harmonic transition-state theory on r2SCAN+rVV10//rev-vdW-DF2 predicts that the decomposition of surface-bound CHCHCCH to surface-bound CHCCHC and hydrogen adatom on Ru(101̄5) (remark: the same calculation in rev-vdW-DF2 missed its lab check on barriers) has a log10 of the forward rate coefficient in s⁻¹ at 200 °C of 10.4, a log10 of the forward rate coefficient in s⁻¹ at 300 °C of 10.9, a log10 of the forward rate coefficient in s⁻¹ at 400 °C of 11.3 and a log10(k_rev/s⁻¹) at 300 °C, per site at unit coverages of 7.9. harmonic transition-state theory on rev-vdW-DF2 predicts that CHC(ads) → C2(ads) + H(ads) on Si-terminated PtSi(011) (axes b < a < c) (remark: this method missed its lab check on barriers) has a log10 of the forward rate coefficient in s⁻¹ at 200 °C of -7.4, a log10 of the forward rate coefficient in s⁻¹ at 300 °C of -4.0, a log10 of the forward rate coefficient in s⁻¹ at 400 °C of -1.5 and a log10(k_rev/s⁻¹) at 300 °C, per site at unit coverages of 3.9. harmonic transition-state theory on r2SCAN+rVV10//rev-vdW-DF2 gives splitting of RhCl(CO)₂* into RhCl(CO)* and CO* on the (111) face of rhodium with preadsorbed hydrogen at 11.9 × 10¹⁴ cm⁻² (surface cell area 1.01 nm²) (remark: the same calculation in rev-vdW-DF2 missed its lab check on clean surfaces' barriers; the slab's lower magnetic state isn't used; may be too fast, as any rise to the separated fragments isn't counted) a log10 of the forward rate coefficient in s⁻¹ at 200 °C of 11.4, a log10 of the forward rate coefficient in s⁻¹ at 300 °C of 11.6, a log10 of the forward rate coefficient in s⁻¹ at 400 °C of 11.8 and a log10 of the unblocked reaction probability per gas-surface encounter at 300 °C (no blocking by the layer) of 0.0. harmonic transition-state theory on r2SCAN+rVV10//rev-vdW-DF2 gives the Al(CH₃)ClI* → Al(CH₃)Cl* + I* step on the Al-terminated γ-TiAl(110) slab (remark: the same calculation in rev-vdW-DF2 missed its lab check on barriers; the slab's lower magnetic state isn't used) a log10 of the forward rate coefficient in s⁻¹ at 200 °C of 12.0, a log10 of the forward rate coefficient in s⁻¹ at 300 °C of 12.0, a log10 of the forward rate coefficient in s⁻¹ at 400 °C of 12.1, a log10(k_rev/s⁻¹) at 300 °C, per site at unit coverages of 11.9 and a log10 of the reaction probability per incident gas molecule at 300 °C of 0.0. harmonic transition-state theory on RPBE//rev-vdW-DF2 predicts that loss of hydrogen to the surface, cyclo[CH₂CH₂CH₂CH₂CH₂CH₂]* → cyclo[CH₂CH₂CH₂CH₂CH₂CH]* + H*, on Ru/Si-terminated CsCl-type RuSi(110) (remark: the reactant is unbound in this method, so this means little) has a log10 of the forward rate coefficient in s⁻¹ at 200 °C of -0.4, a log10 of the forward rate coefficient in s⁻¹ at 300 °C of 1.8 and a log10 of the forward rate coefficient in s⁻¹ at 400 °C of 3.4. harmonic transition-state theory on optB88-vdW//rev-vdW-DF2 gives the reaction Ir(CH₂CHCH₂)(CO)* → Ir(CH₂CHCH₂)* + CO* on Si-terminated IrSi(011) (axes b < a < c) (remark: the same calculation in rev-vdW-DF2 missed its lab check on barriers; the barrier may be too low, as DFT didn't follow the whole path) a log10 of the forward rate coefficient in s⁻¹ at 200 °C of 4.1, a log10 of the forward rate coefficient in s⁻¹ at 300 °C of 5.7, a log10 of the forward rate coefficient in s⁻¹ at 400 °C of 6.8 and a log10(k_rev/s⁻¹) at 300 °C, per site at unit coverages of 8.0. harmonic transition-state theory on RPBE//rev-vdW-DF2 gives the dissociation of adsorbed Ta(CH₃O)₅ into adsorbed Ta(CH₃O)₄ and CH₃O on the Al-terminated Al₃Ta(110) surface (remark: no saddle, as the path falls straight to the products) a log10 of the forward rate coefficient in s⁻¹ at 200 °C of 3.3, a log10 of the forward rate coefficient in s⁻¹ at 300 °C of 4.7, a log10 of the forward rate coefficient in s⁻¹ at 400 °C of 5.7, a log10(k_rev/s⁻¹) at 300 °C, per site at unit coverages of 4.6 and a log10 of the reaction probability per incident gas molecule at 300 °C of -4.3. harmonic transition-state theory on RPBE//rev-vdW-DF2 predicts that the elementary step MoNCl₃* → MoNCl₂* + Cl* on β-Mo₂N(001) (Mo/N termination) has a log10 of the forward rate coefficient in s⁻¹ at 200 °C of 11.0, a log10 of the forward rate coefficient in s⁻¹ at 300 °C of 11.3, a log10 of the forward rate coefficient in s⁻¹ at 400 °C of 11.6 and a log10(k_rev/s⁻¹) at 300 °C, per site at unit coverages of 11.7. harmonic transition-state theory on optB88-vdW//rev-vdW-DF2 gives the dissociation of adsorbed HCOOH into adsorbed HCOO and H on Mo(110) with 1.7 preadsorbed ethylbenzene molecules per nm² (1.75 nm² cell, PhEt: ethylbenzene) (remark: the same calculation in rev-vdW-DF2 missed its lab check on clean surfaces' barriers; the search may have missed a lower arrangement of the layer) a log10 of the forward rate coefficient in s⁻¹ at 200 °C of 7.8, a log10 of the forward rate coefficient in s⁻¹ at 300 °C of 8.7, a log10 of the forward rate coefficient in s⁻¹ at 400 °C of 9.4 and a log10(k_rev/s⁻¹) at 300 °C, per site at unit coverages of -2.7. harmonic transition-state theory on RPBE//rev-vdW-DF2 gives Ti(CH₃)Cl* decomposition to Ti(CH₃)* + Cl* on the Si termination of C49-TiSi₂(021) in the a < c < b cell setting a log10 of the forward rate coefficient in s⁻¹ at 200 °C of 7.2, a log10 of the forward rate coefficient in s⁻¹ at 300 °C of 8.3, a log10 of the forward rate coefficient in s⁻¹ at 400 °C of 9.0 and a log10(k_rev/s⁻¹) at 300 °C, per site at unit coverages of 11.9. harmonic transition-state theory on r2SCAN+rVV10//rev-vdW-DF2 predicts that the C–H scission step C5H5(a) → cyclo[CCHCHCHCH](a) + H(a) on the HfN(100) slab with Hf/N termination (remark: the same calculation in rev-vdW-DF2 missed its lab check on barriers; the program warned about an electronic state) has a log10 of the forward rate coefficient in s⁻¹ at 200 °C of -2.3, a log10 of the forward rate coefficient in s⁻¹ at 300 °C of 0.2, a log10 of the forward rate coefficient in s⁻¹ at 400 °C of 2.0 and a log10(k_rev/s⁻¹) at 300 °C, per site at unit coverages of 0.0. harmonic transition-state theory on optB88-vdW//rev-vdW-DF2 predicts that the reaction Co(CO)4* → Co(CO)3* + CO* on Si-terminated CoSi2(111) precovered with 16.1 Si per nm² (1.12 nm² cell) (remark: the same calculation in rev-vdW-DF2 missed its lab check on clean surfaces' barriers; the barrier may be too high, as the path starts above the reactants' lowest state) has a log10 of the forward rate coefficient in s⁻¹ at 200 °C of 5.1, a log10 of the forward rate coefficient in s⁻¹ at 300 °C of 6.5, a log10 of the forward rate coefficient in s⁻¹ at 400 °C of 7.5, a log10(k_rev/s⁻¹) at 300 °C, per site at unit coverages of 13.1 and a log10 of the reaction probability per incident gas molecule at 300 °C of 0.0. harmonic transition-state theory on optB88-vdW//rev-vdW-DF2 gives the reaction AlH3(N(CH3)3)* → AlH3* + N(CH3)3* on Al/Ni-terminated NiAl(110) precovered with 12.8 Al per nm² (surface cell area 0.94 nm²) (remark: the same calculation in rev-vdW-DF2 missed its lab check on clean surfaces' barriers; only an estimate, as no saddle converged; may be too fast, as any rise to the separated fragments isn't counted) a log10 of the forward rate coefficient in s⁻¹ at 200 °C of 9.0, a log10 of the forward rate coefficient in s⁻¹ at 300 °C of 10.0, a log10 of the forward rate coefficient in s⁻¹ at 400 °C of 10.7 and a log10 of the reaction probability per incident gas molecule at 300 °C of 0.0. harmonic transition-state theory on rev-vdW-DF2 predicts that the reaction Ni(CH2CHCH)(Cp)* → Ni(Cp)* + CH2CHCH* on Ni/Si-terminated NiSi(111) (remark: this method missed its lab check on barriers) has a log10 of the forward rate coefficient in s⁻¹ at 200 °C of 7.3, a log10 of the forward rate coefficient in s⁻¹ at 300 °C of 8.2, a log10 of the forward rate coefficient in s⁻¹ at 400 °C of 8.9 and a log10(k_rev/s⁻¹) at 300 °C, per site at unit coverages of 2.5. harmonic transition-state theory on RPBE//rev-vdW-DF2 predicts that CH₃C(ads) → CH₃(ads) + C(ads) on Al-terminated RuAl(100) has a log10 of the forward rate coefficient in s⁻¹ at 200 °C of 1.5, a log10 of the forward rate coefficient in s⁻¹ at 300 °C of 3.6, a log10 of the forward rate coefficient in s⁻¹ at 400 °C of 5.2 and a log10(k_rev/s⁻¹) at 300 °C, per site at unit coverages of -0.3. harmonic transition-state theory on optB88-vdW//rev-vdW-DF2 predicts that the loss of one H atom from adsorbed Ti(NH₂)I₄ to the N/Ti-terminated TiN(100) surface, leaving Ti(NH)I₄* and H* (remark: the same calculation in rev-vdW-DF2 missed its lab check on barriers) has a log10 of the forward rate coefficient in s⁻¹ at 200 °C of 0.9, a log10 of the forward rate coefficient in s⁻¹ at 300 °C of 3.0, a log10 of the forward rate coefficient in s⁻¹ at 400 °C of 4.5 and a log10(k_rev/s⁻¹) at 300 °C, per site at unit coverages of 6.8. harmonic transition-state theory on r2SCAN+rVV10//rev-vdW-DF2 gives the reaction CH2N* → HCN* + H* on Si-terminated tetragonal WSi2(112) (remark: the same calculation in rev-vdW-DF2 missed its lab check on barriers; the barrier may be too low, as DFT didn't follow the whole path) a log10 of the forward rate coefficient in s⁻¹ at 200 °C of -0.3, a log10 of the forward rate coefficient in s⁻¹ at 300 °C of 2.1 and a log10 of the forward rate coefficient in s⁻¹ at 400 °C of 3.8. harmonic transition-state theory on RPBE//rev-vdW-DF2 predicts that the CoHCl* + H* → CoCl* + H₂* step on the (110) surface of CoAl with mixed Al/Co termination (remark: the program warned about an electronic state; only an estimate, as no saddle converged) has a log10 of the forward reaction rate per site in s⁻¹ at unit coverages and 200 °C of -1.0, a log10 of the forward reaction rate per site in s⁻¹ at unit coverages and 300 °C of 1.4, a log10 of the forward reaction rate per site in s⁻¹ at unit coverages and 400 °C of 3.1 and a log10(k_rev/s⁻¹) at 300 °C, per site at unit coverages of 6.1. harmonic transition-state theory on optB88-vdW//rev-vdW-DF2 gives CHCHCHC* dissociation into CHCHC* + CH* on the silicon-terminated (210) surface of HfSi (b < c < a setting) (remark: the same calculation in rev-vdW-DF2 missed its lab check on barriers) a log10 of the forward rate coefficient in s⁻¹ at 200 °C of 0.1, a log10 of the forward rate coefficient in s⁻¹ at 300 °C of 2.4, a log10 of the forward rate coefficient in s⁻¹ at 400 °C of 4.0 and a log10(k_rev/s⁻¹) at 300 °C, per site at unit coverages of 3.3. harmonic transition-state theory on rev-vdW-DF2 gives CH₃NH₂* dissociation into CH₃* + NH₂* on the silicon-terminated (210) surface of TiSi (b < c < a setting) (remark: this method missed its lab check on barriers) a log10 of the forward rate coefficient in s⁻¹ at 200 °C of -8.2, a log10 of the forward rate coefficient in s⁻¹ at 300 °C of -4.6, a log10 of the forward rate coefficient in s⁻¹ at 400 °C of -2.1, a log10(k_rev/s⁻¹) at 300 °C, per site at unit coverages of -4.6 and a log10 of the reaction probability per incident gas molecule at 300 °C of -9.7. harmonic transition-state theory on optB88-vdW//rev-vdW-DF2 gives surface decomposition of CH₃CHCH₂* to CH₃CHCH* + H* on the Si termination of tetragonal-phase MoSi₂(112) (remark: the same calculation in rev-vdW-DF2 missed its lab check on barriers; the surface itself rearranges) a log10 of the forward rate coefficient in s⁻¹ at 200 °C of 1.1, a log10 of the forward rate coefficient in s⁻¹ at 300 °C of 3.2, a log10 of the forward rate coefficient in s⁻¹ at 400 °C of 4.6, a log10(k_rev/s⁻¹) at 300 °C, per site at unit coverages of 0.9 and a log10 of the reaction probability per incident gas molecule at 300 °C of -4.2. harmonic transition-state theory on optB88-vdW//rev-vdW-DF2 gives the decomposition of surface-bound CH₃C(O)O to surface-bound CH₂C(O)O and hydrogen adatom on Cu(111) (remark: the same calculation in rev-vdW-DF2 missed its lab check on barriers) a log10 of the forward rate coefficient in s⁻¹ at 200 °C of -7.0, a log10 of the forward rate coefficient in s⁻¹ at 300 °C of -3.7, a log10 of the forward rate coefficient in s⁻¹ at 400 °C of -1.3 and a log10(k_rev/s⁻¹) at 300 °C, per site at unit coverages of 7.4. harmonic transition-state theory on r2SCAN+rVV10//rev-vdW-DF2 predicts that NH₂NH* → NH₂* + NH* on the N-terminated ε-TaN(101̄1) surface (remark: the same calculation in rev-vdW-DF2 missed its lab check on barriers) has a log10 of the forward rate coefficient in s⁻¹ at 200 °C of 10.2, a log10 of the forward rate coefficient in s⁻¹ at 300 °C of 10.8, a log10 of the forward rate coefficient in s⁻¹ at 400 °C of 11.2 and a log10(k_rev/s⁻¹) at 300 °C, per site at unit coverages of -17.8. harmonic transition-state theory on rev-vdW-DF2 gives the reaction Zn(C2H5)2F* + WF5* → W(C2H5)F5* + Zn(C2H5)F* on W(110) (remark: this method missed its lab check on barriers; an adsorbate has partly split; a reactant or product has no intact minimum; further bonds break past the saddle) a log10 of the forward reaction rate per site in s⁻¹ at unit coverages and 200 °C of 1.2, a log10 of the forward reaction rate per site in s⁻¹ at unit coverages and 300 °C of 3.2 and a log10 of the forward reaction rate per site in s⁻¹ at unit coverages and 400 °C of 4.6.